Simulation summary

According to transition-state theory on RPBE with r2SCAN+rVV10's prefactor, a single Bi adatom on Ta(110) (remark: the same calculation in r2SCAN+rVV10 missed its lab check on barriers) has a rate per path of hopping in the easiest direction (25 °C) of 2.1e+06 s⁻¹, a rate per path of hopping in the easiest direction (100 °C) of 3e+07 s⁻¹, a rate per path of hopping in the easiest direction (250 °C) of 6.3e+08 s⁻¹ and a rate per path of hopping in the easiest direction (400 °C) of 3.4e+09 s⁻¹.

According to B3LYP-D4/C-PCM, the third transition state in the aqueous cleavage of the Hf-O bond of Hf(OH)3-OHf(OH)3 (a cluster model of HfO2) by HO2⁻ (keeping its O-O bond) (3 further explicit waters, etchant at 1 mol/L, a path on which the metal first binds the new group; at this point: H transfer) has a Hf-O distance (bond to the leaving group) of 2.213 Å and a magnitude of the imaginary frequency of 348 cm-1.

At the PBEsol at r2SCAN's lattice level, interstitial Mg in diamond cubic Si (Fd-3m) (charge +1, Td symmetry, atom: the defect's Mg, with 10 Si as neighbours) (remark: may depend on the cell's size and k-points) shows a single-atom (Einstein) wavenumber (stiffest axis, with all other atoms held) of 310 cm-1.

According to G0W0@ωB97X-D3(BJ)//ωB97X-D3(BJ), gaseous Ti(SiMe3)Cl3 (name: trichloro(trimethylsilyl)titanium) (remark: not checked against measurements) has a binding energy of occupied level 1 (counted from the highest, with levels of like energy grouped) of 8.9 eV, a binding energy of occupied level 2 (counted from the highest, with levels of like energy grouped) of 11.3 eV, a binding energy of occupied level 3 (counted from the highest, with levels of like energy grouped) of 11.6 eV, a binding energy of occupied level 4 (counted from the highest, with levels of like energy grouped) of 12.1 eV, a binding energy of occupied level 5 (counted from the highest, with levels of like energy grouped) of 12.3 eV and a binding energy of occupied level 6 (counted from the highest, with levels of like energy grouped) of 12.9 eV.

According to HSE06//r2SCAN+rVV10, the removal of one surface atom as SiF4(g) on α-quartz SiO2(0001) with 9.7 F per nm², after adsorbing 1.4 HF per nm² (1.44 nm² cell) (remark: not checked against measurements; a rebuilt layer, which a real surface needn't reach; an upper bound) has a removal energy (at the easiest site found, with any ligands taken from the surface) of 1.56 eV.

At the LDA level, monoclinic (P21/c) ZrO2 with uncompensated vacancies on 3.12% of the O sites (clamped to the polar phase's (001) plane at -2% biaxial strain, in its own lowest orientation, Zr32O62 cell) (remark: not checked against measurements) shows an energy relative to the polar Pca21 film of -22.7 meV per formula unit.

According to r2SCAN molecular dynamics, the recoil ejection of Hf from the surface of initially bare amorphous HfO2, with O replaced by 2 Br at 2.5 per nm² (kick along the outward normal to the Hf atom, which has 3 Hf-O and 4 Hf-Br bonds to the surface and lies 1.62 Å below the highest atom, 1.19 nm² cell at 0 K, one trajectory after a recoil of 12.24 eV, the departing fragment being the kicked atoms with any ligands that hung on them, less any that have broken away) (remark: may be off, as the trajectory didn't conserve energy well; a learned potential made the glass) has a magnetic moment within the departing fragment's atomic spheres (at 15.48 fs) of 0.00 μB, a magnetic moment within the departing fragment's atomic spheres (at 32.93 fs) of 0.00 μB, a magnetic moment within the departing fragment's atomic spheres (at 53.93 fs) of 0.00 μB, a magnetic moment within the departing fragment's atomic spheres (at 86.93 fs) of 0.00 μB, a magnetic moment within the departing fragment's atomic spheres (at 143.93 fs) of 0.00 μB and a magnetic moment within the departing fragment's atomic spheres (at 275.92 fs) of 0.00 μB.

According to r2SCAN+rVV10, an O atom (bonded to H and O) of intact adsorbed H2O2 on clean p(2×2)-reconstructed Si0.5Ge0.5(100) surface with asymmetric dimers (areal coverage of 0.82 per square nanometer) (remark: one random arrangement of the alloy; at best metastable, as a reacted form is lower) has a bond length O-H of 0.99 Å, a bond length O-O of 1.47 Å and a height above the adsorbate-free surface's top heavy atom of 2.2 Å.

According to r²SCAN, cubic InAs (F-43m) (tensile loading in the [211] direction, uniaxial stress state) has a strain energy (at 1% tensile strain) of 0.7 meV/atom, a strain energy (at 2.5% tensile strain) of 4.2 meV/atom, a strain energy (at 5% tensile strain) of 16.8 meV/atom, a strain energy (at 7.5% tensile strain) of 36.9 meV/atom, a strain energy (at 10% tensile strain) of 64.0 meV/atom and a strain energy (at 12.5% tensile strain) of 97.1 meV/atom.

According to GGA-PBEsol, the band of the bend of OH bonded to Ga and In (mixed with the scissor of SiH2 bonded to two O; the 2nd highest in wavenumber of 5 such; one mode per cell) at the reacting site after the step O-SiH2(NEt2)* + H2O → O-SiH2(OH)* + HNEt2 (earlier: SiH2(NEt2)2 binds at O-H and loses NEt2 as HNEt2) on OH-terminated amorphous InGaZnO4 (6.9 OH nm⁻²) (simulation cell of 1.2 nm²) (remark: not checked against measurements; one small patch, and a learned potential made the glass; the product may have lower forms) has an infrared intensity (per cell, field normal to the surface) of 0.0 km/mol.

According to harmonic transition-state theory on optB88-vdW//rev-vdW-DF2, the reaction CH3OH* → CH2OH* + H* on Ir(211) precovered with 12.8 F per nm² (1.09 nm² cell) (remark: the same calculation in rev-vdW-DF2 missed its lab check on clean surfaces' barriers) has a log10 of the forward rate constant in s⁻¹ (200 °C) of 5.7, a log10 of the forward rate constant in s⁻¹ (300 °C) of 6.9, a log10 of the forward rate constant in s⁻¹ (400 °C) of 7.7 and a log10 of the backward rate constant in s⁻¹ (300 °C, per site at unit coverages) of 9.7.

At the r2SCAN+rVV10 on r2SCAN geometries level, cleavage on the (110) plane of cubic BaSnO3 (Pm-3m) (cubic perovskite, symmetric cleavage that splits one layer's atoms between the two halves, both faces O-terminated) (remark: not checked against measurements; may depend on the slab's thickness) shows a relaxed work of separation (both faces together, in the 1×1 cell) of 3.33 J/m².